* Al (aluminum) [Fm-3m, No. 225], cleavage fracture on a (111) plane decorated with Ca_Al substitutional defects, 3.63 Ca per nm² or 1 per 4 primitive cells of the plane, neutral cell, cut between atomic planes 2.30 Å apart: RPBE on rescaled r2SCAN geometries (remark: not checked against measurements) relaxed work of separation W_sep (both surfaces combined) 0.925 J/m²